r²SCAN run on C2 Mo1 Nd2 in #136 finished: heat of formation = -0.29 eV/atom
r²SCAN+rVV10 run on In1 O1 Sr3 in #15 finished: heat of formation = -1.38 eV/atom
r²SCAN run on Nb1 Ni1 Si2 Zr1 in #12 finished: heat of formation = -0.84 eV/atom
r²SCAN+U run on Br8 Ce3 Na1 in #166 finished: heat of formation = -2.02 eV/atom
r²SCAN run on La2 N1 V1 Zn1 in #123 finished: heat of formation = -0.76 eV/atom
r²SCAN run on Pd5 Sb1 Y1 in #123 finished: heat of formation = -0.71 eV/atom
r²SCAN run on Ag in P6/mmm finished: heat of formation = 0.07 eV/atom
r²SCAN run on Al1 As1 Ni5 in #123 finished: heat of formation = -0.37 eV/atom